Computed values

[PBEsol+SOC] CrHfP (Pnma), (001) face, 11.2 Å thick film: electron work function = 3.96 eV
[WC] AlAg₂ (P4/nmm), (100) face, 4.3 Å thick film: electron work function = 4.34 eV
[HSE06 hybrid DFT] AlZn₅Ag₄ (P4/mmm), (110) face, 7.9 Å thick film: D(E) averaged from about 0.2 eV below to about 0.2 eV above EF = 0.277 states/eV per atom
[DFT-LDA] InGa2Al2N5 (I4mm) (remark: doubtful: the gap is so narrow that the bands may be inverted): hole effective mass (harmonic mean over directions) = 0.474 m0
[r2SCAN meta-GGA] Hf2Zr2Co2In5 (P2/m), neutral Co-on-In antisite (next to 1 Co, 4 Hf, 5 In and 2 Zr), 33-atom cell (remark: doubtful): mean outward NN displacement Δr around the defect = -0.072 Å, maximum host-atom displacement Δr_max = 0.139 Å
[rMS-RPBEl] NiMnN₂ (I-42d): D(E) averaged from about 0.4 eV below to about 0.4 eV above EF = 0.688 states/eV per atom
[r²SCAN+D3(BJ)] ordered Sn₁.₅GeSi₀.₅N₄ (R3m), C-on-N substitution (site 1 of 4), substitution level 1/32: net magnetic moment of the simulation cell (spin only) = 1 Bohr magnetons, maximum site-projected spin moment = 0.305 Bohr magnetons
[DFT (PBEsol)] Sn3GeSi12 (Cm), neutral Sn-on-Si antisite (site 5 of 12), 32-atom cell (remark: doubtful: it relaxed to a cell whose proportions differ from the given one's by over 8%): D(E) averaged from about 0.4 eV below to about 0.4 eV above EF = 0.160 states/eV per atom
[HSE06 hybrid DFT] Nb₅Te₄ (I4/m), Mo-on-Nb substitution (12-fold site), substitution level 1/15 (remark: doubtful: it includes the strain energy of another functional's geometry): substitutional energy = 0.15 eV
[optB88-vdW] TiHf2TaSe8 (P2/m), Sb substituting for Se (site 2 of 4), 1 in 16 (remark: doubtful: it includes the strain energy of another functional's geometry): substitutional energy = 1.66 eV
[MS-PBEl] FeTi₄ (I4/m), (110) face, 15.0 Å thick film: D(E) averaged from about 0.2 eV below to about 0.2 eV above EF = 1.092 states/eV per atom
[r2SCAN meta-GGA] Pd₂BaP₄ (I4/mmm), O-on-P substitution, substitution level 1/16: length of lattice vector a = 6.797 Å, lattice constant c = 6.053 Å, average distance from the impurity site to the 4 nearest atoms = 2.346 Å, relative change in mean atomic volume = 0.127 %
[HSE06 hybrid DFT] Ba2ZrFeO6 (I4/mmm), neutral O vacancy, 30-atom cell: D(E) averaged from about 0.4 eV below to about 0.4 eV above EF = 0.089 states/eV per atom, spin polarization near EF = 99.05 %, net magnetic moment of the simulation cell (spin only) = 14 Bohr magnetons, maximum site-projected spin moment = 4.087 Bohr magnetons
[DFT (PBEsol)] Co₃MoTi₄ (P4/mmm), (110) face, 4.3 Å thick film (remark: doubtful): D(E) averaged from about 0.2 eV below to about 0.2 eV above EF = 1.079 states/eV per atom
[BEEF-vdW] HgCs₂ClBr₃ (Immm), (100) face, 8.2 Å thick film: ionisation energy = 5.39 eV
[SevenNet-l3i5 (machine-learned potential)] Ni₂Pt₇Ir (Cm): isotropic aggregate VS = 1.878 km/s, Debye temperature (elastic) = 255.2 K